Simulation summary

CaW2Si2C [#123] / r2SCAN / average net Bader charge per Ca atom 1.41 e / average net Bader charge per W atom 0.69 e / average net Bader charge per Si atom -0.58 e / average net Bader charge per C atom -1.62 e
MgIn12Ga7 [#148] / r2SCAN / shortest Ga–Ga bond length 2.68 Å / distance between the nearest indium and gallium atoms 2.85 Å / distance between the nearest magnesium and gallium atoms 3.00 Å
KCaSnCl5 [#15] / r2SCAN+rVV10 / barycentre of the filled part of the Cl 3p band referenced to the valence band edge Ev -2.44 eV
Mg2RhTe [#63] / r2SCAN / bulk modulus B 69 GPa